DFT results

| formula | case | method | length of the shortest oxygen–hafnium bond [Å] | O-Hf bond length (max) [Å] | O(surface)-Zr(adsorbate) bond distance [Å] |
|---|---|---|---|---|---|
| bare m-HfO<sub>2</sub>(-111) surface | surface O atom (bonded to 2 Hf, and to Zr of the adsorbate; 0.1 Å above the adsorbate-free surface's top heavy atom) beside intact adsorbed Zr(NMe2)4, 0.76 nm⁻² coverage | r2SCAN+rVV10 | 2.06 | 2.16 | 2.18 |